Computed values

Task: estimate the r2SCAN result for YPd4In (F-43m, cubic).
Answer: mean Y Bader volume 14.9 Å³, mean Pd Bader volume 18.2 Å³ and mean In Bader volume 20.0 Å³

Q: What does r2SCAN+rVV10 give for CoIn2Se4 (I-42m, tetragonal)?
A: The mean Co Bader volume is 14.5 Å³, the mean In Bader volume is 20.9 Å³ and the mean Se Bader volume is 32.6 Å³.

Task: estimate the r2SCAN result for Zr2TaRu5Si2 (P4/mbm, tetragonal).
Answer: mean Zr Bader volume 13.2 Å³, mean Ta Bader volume 13.8 Å³, mean Ru Bader volume 18.7 Å³ and mean Si Bader volume 10.2 Å³

Q: What does r2SCAN give for NbZnGa (P4/nmm, tetragonal)?
A: The mean Nb Bader volume is 16.4 Å³, the mean Zn Bader volume is 13.6 Å³ and the mean Ga Bader volume is 16.5 Å³.

Q: What does r2SCAN give for Y3Sc2In3 (Immm, orthorhombic)?
A: The mean Y Bader volume is 19.2 Å³, the mean Sc Bader volume is 17.9 Å³ and the mean In Bader volume is 36.7 Å³.

Q: What does r2SCAN give for Y3AuAl3Sn2 (P-62m, hexagonal)?
A: The mean Y Bader volume is 16.8 Å³, the mean Au Bader volume is 33.5 Å³, the mean Al Bader volume is 15.7 Å³ and the mean Sn Bader volume is 35.5 Å³.

Q: What does r2SCAN+rVV10 give for C22H32CdN12O10 (P-1, triclinic)?
A: The mean Cd Bader volume is 14.4 Å³, the mean C Bader volume is 8.5 Å³, the mean O Bader volume is 17.3 Å³, the mean N Bader volume is 13.1 Å³ and the mean H Bader volume is 4.5 Å³.

Q: What does r2SCAN give for Ra(OH)Cl (Pnma, orthorhombic)?
A: The mean Ra Bader volume is 28.5 Å³, the mean O Bader volume is 16.8 Å³, the mean H Bader volume is 2.5 Å³ and the mean Cl Bader volume is 30.5 Å³.

Task: estimate the r2SCAN result for Rb3CaPb2F9 (P-3m1, trigonal).
Answer: mean Rb Bader volume 29.3 Å³, mean Ca Bader volume 11.3 Å³, mean Pb Bader volume 20.8 Å³ and mean F Bader volume 18.5 Å³

Task: estimate the r2SCAN result for MgZrZnAl (Pmmm, orthorhombic).
Answer: mean Mg Bader volume 6.2 Å³, mean Zr Bader volume 18.6 Å³, mean Zn Bader volume 23.4 Å³ and mean Al Bader volume 23.9 Å³

Task: estimate the r2SCAN result for LaGdZn2As2O2 (P4mm).
Answer: mean La Bader volume 19.5 Å³, mean Gd Bader volume 16.3 Å³, mean Zn Bader volume 14.1 Å³, mean As Bader volume 28.2 Å³ and mean O Bader volume 13.1 Å³

Q: What does r2SCAN+rVV10 give for C8H15F3N4O4 (P21, monoclinic)?
A: The mean C Bader volume is 6.0 Å³, the mean H Bader volume is 4.5 Å³, the mean O Bader volume is 17.6 Å³, the mean N Bader volume is 14.9 Å³ and the mean F Bader volume is 15.0 Å³.